- amorphous Sb39P11Te50: r²SCAN (remark: a learned potential made the glass) static dielectric constant 49.4
- amorphous Zr₀.₇₅Ba₀.₁₄Al₀.₁₁O₁.₈₀₅: r²SCAN (remark: a learned potential made the glass) static dielectric constant 22.1
- amorphous Hf₀.₆₄Al₀.₁₈Zr₀.₁₈O₁.₉₁: r²SCAN (remark: a learned potential made the glass) static dielectric constant 20.4
- amorphous LaSiOxNy (La:Si = 62:38, O:N = 54:46): r²SCAN (remark: a learned potential made the glass) static dielectric constant 22.7
- amorphous Al₀.₆₇B₀.₃₃O₁.₅: r²SCAN (remark: a learned potential made the glass) static dielectric constant 7.07
- amorphous Hf₀.₅₄Zr₀.₃₂La₀.₁₄O₁.₉₃: r²SCAN (remark: a learned potential made the glass) static dielectric constant 20.4
- amorphous Al₀.₇₄Si₀.₂₆O₁.₆₃: r²SCAN (remark: a learned potential made the glass) static dielectric constant 6.95
- amorphous Ta₀.₆₂Si₀.₃₈O₂.₃₁: r²SCAN (remark: a learned potential made the glass) static dielectric constant 11.1
- amorphous ZrHfOxNy (Zr:Hf = 61:39, O:N = 50:50): r²SCAN (remark: a learned potential made the glass) static dielectric constant 27.1
- amorphous HfScOxNy (Hf:Sc = 82:18, O:N = 76:24): r²SCAN (remark: a learned potential made the glass) static dielectric constant 22.6
- amorphous Sn₀.₃₅Zn₀.₂₇Al₀.₂₅Ga₀.₁₃O₁.₅₄: r²SCAN (remark: a learned potential made the glass) static dielectric constant 14.0
- amorphous Hf64Si26Al10 oxide: r²SCAN (remark: a learned potential made the glass) static dielectric constant 13.0
- amorphous Si₀.₇₇Li₀.₂₃O₁.₆₅₅: r²SCAN (remark: a learned potential made the glass) static dielectric constant 5.21
- a-In0.47Zn0.31Si0.16Sn0.06Ox: r²SCAN (remark: a learned potential made the glass) static dielectric constant 12.8
- amorphous Ti40Hf30Ta30 oxide: r²SCAN (remark: a learned potential made the glass) static dielectric constant 21.3
- amorphous Sn5Se83S12: r²SCAN (remark: a learned potential made the glass) static dielectric constant 8.18
- amorphous La₀.₅₅Hf₀.₄₅O₁.₇₂₅: r²SCAN (remark: a learned potential made the glass) static dielectric constant 22.5
- amorphous Si₀.₅₂Na₀.₃₁Al₀.₁₇O₁.₄₅: r²SCAN (remark: a learned potential made the glass) static dielectric constant 5.82
- amorphous Zn39In21Sn21Al19 oxide: r²SCAN (remark: a learned potential made the glass) static dielectric constant 14.2
- amorphous In₀.₆₄Al₀.₂Ga₀.₁₆O₁.₅: r²SCAN (remark: a learned potential made the glass) static dielectric constant 13.7
- amorphous Si64Y36 oxide: r²SCAN (remark: a learned potential made the glass) static dielectric constant 8.00
- amorphous In₀.₈₈Sn₀.₁₂O₁.₅₆: r²SCAN (remark: a learned potential made the glass) static dielectric constant 16.0
- amorphous Ge₄₅Se₄₀Si₁₅: r²SCAN (remark: a learned potential made the glass) static dielectric constant 16.8
- amorphous As36Se64: r²SCAN (remark: a learned potential made the glass) static dielectric constant 10.1